First-principles data

a (11-2)-oriented VO2 surface (space group C2/c, no. 15) (on: cation, u: V 3) was studied in r2SCAN+U with 3 eV on V, where its adsorption energy E_ads of H2O on a surface metal or metalloid cation equals -1.00 eV, its adsorption energy E_ads of NH3 on a surface metal or metalloid cation equals -1.28 eV and its adsorption energy difference (H2O minus NH3) at a metal or metalloid cation site equals 0.28 eV. a (201)-oriented MnTi7O16 surface (space group P2/m, no. 10) was studied in r²SCAN, where its adsorption energy E_ads of H2O on a surface metal or metalloid cation equals -1.36 eV, its adsorption energy E_ads of NH3 on a surface metal or metalloid cation equals -1.90 eV and its adsorption energy difference (H2O minus NH3) at a metal or metalloid cation site equals 0.53 eV. The (100) surface of Li2MgPtTi2O8 (space group P43212) (on: cation) was studied in r²SCAN (remark: with the H2O split), where its adsorption energy E_ads of H2O on a surface metal or metalloid cation equals -1.50 eV and its adsorption energy difference (H2O minus NH3) at a metal or metalloid cation site equals 0.31 eV. Within r²SCAN, a (0001)-oriented WO3 surface (space group P-3, no. 147) (on: cation) is found to have an adsorption energy E_ads of H2O on a surface metal or metalloid cation of -0.97 eV, an adsorption energy E_ads of NH3 on a surface metal or metalloid cation of -1.29 eV and an adsorption energy difference (H2O minus NH3) at a metal or metalloid cation site of 0.32 eV. Within r2SCAN+U, a (010)-oriented Sr2V3O9 surface (space group Cc, no. 9) is found to have an adsorption energy E_ads of H2O on a surface metal or metalloid cation of -1.01 eV, an adsorption energy E_ads of NH3 on a surface metal or metalloid cation of -0.96 eV and an adsorption energy difference (H2O minus NH3) at a metal or metalloid cation site of -0.05 eV. a (201)-oriented TiO2 surface (space group C2/m, no. 12) (on: cation) was studied in r²SCAN (remark: with the H2O split), where its adsorption energy E_ads of H2O on a surface metal or metalloid cation equals -1.03 eV and its adsorption energy difference (H2O minus NH3) at a metal or metalloid cation site equals -0.01 eV. Within r2SCAN+U, a (001)-oriented TlCrO4Cl surface (space group P4/n, no. 85) (on: cation) is found to have an adsorption energy E_ads of H2O on a surface metal or metalloid cation of -0.81 eV, an adsorption energy E_ads of NH3 on a surface metal or metalloid cation of -1.20 eV and an adsorption energy difference (H2O minus NH3) at a metal or metalloid cation site of 0.39 eV. Within r2SCAN+U, a (010)-oriented CuNiVO4 surface (space group Cmcm, no. 63) (on: cation) is found to have an adsorption energy E_ads of H2O on a surface metal or metalloid cation of -1.05 eV and an adsorption energy difference (CO minus H2O) at a metal or metalloid cation site of 0.09 eV.